Computed values

substitutional C on a Si site at the C54 TiSi2(001)/bilayer graphene coincidence interface, substituting on the most compressed Si site, one solute atom per 0.59 nm², matched at 1:4 surface cells, rotated by 0.1°, graphene strained by -2.8% and -3.4%, with a the shortest axis and c the longest / r2SCAN+rVV10 (remark: not checked against measurements; an idealized interface, with no sites tried inside the graphene) / segregation energy from its most stable form, off the lattice sites beside an empty Si site, in bulk TiSi2 (negative if bound) -0.44 eV
WSe2, Se primary knock-on atom (PKA), 2H, bonded to 3 W, 150-atom periodic cell, 0 K, lattice optimised with r2SCAN+rVV10, PKA direction about 3° off the backward extension of a bond, 98° from the closest bond, 133° off the c axis, path 2.3 Å from the Se atom lying 3.0 Å ahead / r2SCAN molecular dynamics (remark: not checked against measurements; from the kinematics of one head-on collision with a free atom) / kinematic threshold energy Eth of incident H ions for any lasting lattice damage 209 eV / kinematic threshold energy Eth of incident He ions for any lasting lattice damage 56.6 eV / kinematic threshold energy Eth of incident B ions for any lasting lattice damage 24.5 eV / kinematic threshold energy Eth of incident F ions for any lasting lattice damage 16.6 eV / kinematic threshold energy Eth of incident Ar ions for any lasting lattice damage 11.7 eV / kinematic threshold energy Eth of incident As ions for any lasting lattice damage 10.4 eV
gaseous Ti(vinyl)(NMe2)3, name: tris(dimethylamido)(vinyl)titanium / binary-encounter-Bethe (BEB) theory on G0W0 levels//ωB97X-D3(BJ) (remark: not checked against measurements) / total ionization cross section at an incident electron energy of 70 eV 36.6 Å² / total ionization cross section at an incident electron energy of 100 eV 35.4 Å² / total ionization cross section at an incident electron energy of 200 eV 28.0 Å² / total ionization cross section at an incident electron energy of 500 eV 16.4 Å² / total ionization cross section at an incident electron energy of 1000 eV 9.91 Å²
Si4O5N2 on (001) silicon, Si atom (bonded to 1 H at 1.50 Å and 3 Si at 2.32 to 2.36 Å; 4.6 Å from the defect's centre; 0.9 Å into the Si from the interface) at interstitial H (charge +1; 1.3 Å into the Si from the interface) in a stack / HSE06 ΔSCF (remark: atoms' shifts narrowly missed their lab check; one small model of the interface; the frozen core made Si's shifts 12% too large in test molecules) / Si 2p core-level shift relative to the same atom in the defect-free structure 0.31 eV
CoCp(CO)2 adsorbed on a free monolayer of WS2, coverage 0.72 per nm², intact / r2SCAN+rVV10 (remark: not checked against measurements) / E_slab+ads − E_slab − E_ads,free -0.53 eV
Cd-substituted wurtzite ZnS (8.33% cation-site substitution), fully relaxed Zn44Cd4S48 supercell, one special quasi-random structure / r2SCAN (remark: not checked against measurements) / clamped static relative permittivity perpendicular to the c axis 8.34 / static dielectric constant along c at fixed strain 8.86 / ε∞,⊥ 5.36 / electronic contribution-only relative permittivity ε∞,33, 3 ∥ c 5.46
β-Si3N4(0001) (6.0 NH2/nm², 6.0 NH/nm²) after adding 5.3 HCl/nm², one impact of a neutral 25 eV Ar atom, incident along the normal, on a line that passes 1.56 Å from Cl 2.5 Å above the top and 0.60 Å from H 0.7 Å above the top, slab at 0 K / RPBE on r2SCAN geometries (remark: not checked against measurements; a longer run might end differently; one trajectory, not a mean) / post-impact energy of the relaxed slab and all species leaving it, kinetic energy excluded, with respect to the original slab and the isolated projectile 0.34 eV
(111) CaF2, reaction CaH* + F* + SiH4(g) → CaH2* + SiH3F(g) at a top Ca atom (originally bonded to 7 F), periodic surface cell, 1.52 nm² in area / r2SCAN+rVV10 (remark: not checked against measurements) / reaction energy of ligand uptake 1.39 eV
Al(CH3)3 adsorbed on Al-terminated Al3Ti(110) precovered with 8.6 CH3 per nm², 1.4 nm² cell / rev-vdW-DF2 (remark: the surface itself rearranges; the layer rearranges into a lower form than its reference; an adsorbed state may be short-lived; it may split as it lands; the layer has a lower arrangement that the search missed; the layer is metastable) / work-function difference between the surface with and without the adsorbate 0.25 eV / harmonic ν_max of the adsorbate 2999 cm^-1
HfO2 on (001) silicon, O atom (bonded to 1 B at 1.33 Å and 1 Si at 1.66 Å with an angle of 145°; bonded to the added B; 0.3 Å into the Si from the interface) at a Si dangling bond (backed by two Si and one O) with B in place of the Si (charge 0; 1.1 Å into the Si from the interface) in a stack / HSE06 (remark: one small model of the interface) / IAO-derived net atomic charge q(O) in the ground state -0.62 e
threefold-coordinated Ge with two Si and one Ge neighbours and an unpaired dangling bond, near SiO2 on relaxed Si0.5Ge0.5(001), 0.9 Å into the Si0.5Ge0.5 from interface 1, total charge 0, reaction: Ge-H + H′2 → Ge-H′ + HH′ / RPBE (remark: one path at one site in one model; the same calculation in HSE06 missed its lab check) / initial state (IS) energy with the noninteracting neutral passivated defect and H2 gas molecule as the reference 0.20 eV / energy of the final configuration relative to an isolated uncharged passivated centre and one H2 molecule in vacuum 0.20 eV
reaction AlH(CH3)2* → Al(CH3)2* + H* on Al-terminated γ-TiAl(110) precovered with 7.3 I per nm², slab area 1.37 × 10⁻¹⁴ cm² per cell / optB88-vdW//rev-vdW-DF2 (remark: the same calculation in rev-vdW-DF2 missed its lab check on clean surfaces' barriers; the surface itself rearranges; the layer rearranges into a lower form than its reference; an adsorbed state may be short-lived; the layer has a lower arrangement that the search missed; counts from the reactant's rearranged layer; the search may have missed a lower arrangement of the layer; may include a further rebuilding of the surface; the barrier may be too low, as DFT didn't follow the whole path) / intrinsic activation energy of the surface step, from the adsorbed reactant 0.39 eV / Ea of the reverse step, with the products adsorbed apart as the reference 1.11 eV